DFT results

Q: What does DFT-r2SCAN give for the (11-20) surface of Ga5N2As2Sb (R3m) (7.4 Å film)?
A: The mean nearest-neighbour distance is 2.169 Å, the film thickness t from the outermost nuclear positions is 7.413 Å and the separation of the closest pair of atoms is 1.850 Å.

Task: estimate the DFT-r2SCAN result for the (100) surface of Hf2Ta3VC6 (C2/m) (4.7 Å film).
Answer: mean nearest-neighbour distance 2.155 Å, film thickness t from the outermost nuclear positions 3.136 Å and separation of the closest pair of atoms 2.116 Å

Q: What does DFT-r2SCAN give for a 2D slab of In₂SeS?
A: The mean nearest-neighbour distance is 2.561 Å, the thickness t measured between outermost atomic centres is 5.419 Å, the lattice parameter a is 3.958 Å, the unit cell dimension b is 6.848 Å, the mean nearest-neighbour (NN) distance of selenium for a coordination number of 3 is 2.642 Å and the mean nearest-neighbour (NN) distance of sulfur for a coordination number of 3 is 2.537 Å.

Task: estimate the DFT-r2SCAN result for the (001) surface of Ca4In2O (I41/amd) (13.7 Å film).
Answer: mean nearest-neighbour distance 2.654 Å, film thickness t from the outermost nuclear positions 11.98 Å and separation of the closest pair of atoms 2.336 Å

Task: estimate the DFT-r2SCAN result for the (001) surface plane of NbVSi (Pnma) (film thickness 7.9 Å).
Answer: mean nearest-neighbour distance 2.492 Å, film thickness t from the outermost nuclear positions 6.253 Å and separation of the closest pair of atoms 2.439 Å

Q: What does DFT-r2SCAN give for the (110) surface plane of WPd₄Au (Pmmm) (film thickness 9.1 Å)?
A: The mean nearest-neighbour distance is 2.650 Å, the film thickness t from the outermost nuclear positions is 7.014 Å and the separation of the closest pair of atoms is 2.508 Å.

Task: estimate the DFT-r2SCAN result for the (110) surface of Au2Ag8In (C2/m) (7.9 Å film).
Answer: mean nearest-neighbour distance 2.814 Å, film thickness t from the outermost nuclear positions 7.232 Å and separation of the closest pair of atoms 2.756 Å

Q: What does DFT-r2SCAN give for the (010) surface plane of Sc₃AsTe₂ (C2/c) (film thickness 6.0 Å)?
A: The mean nearest-neighbour distance is 2.767 Å, the film thickness t from the outermost nuclear positions is 4.478 Å and the separation of the closest pair of atoms is 2.665 Å.